Formula; Symmetry; Theory; Result
BaCaLuSn2Se; #59; r2SCAN+rVV10; "G 29 GPa; tensile modulus 74 GPa"
LiNiAlBr6; #146; DFT-r2SCAN; formation enthalpy -1.19 eV per atom